Within r2SCAN, BaMgZn₂Al (space group I4mm) is found to have an interband ε2 (3 eV) of 9.3 and an interband ε2 (5 eV) of 3.4. Within r2SCAN, Pd₃GaSn (space group P2₁/m) is found to have an interband ε2 (3 eV) of 10 and an interband ε2 (5 eV) of 7.7.